Simulation summary

crystal; system; functional; remark; result
gaseous Se2; name: diselenium; ωB97M-V//ωB97X-D3(BJ); -; lowest-energy spin multiplicity 3
gaseous ReCl4; -; ωB97M-V//PBE0-D3(BJ); a ground state's spin is unsure; spin multiplicity 2S+1 of the electronic ground state 4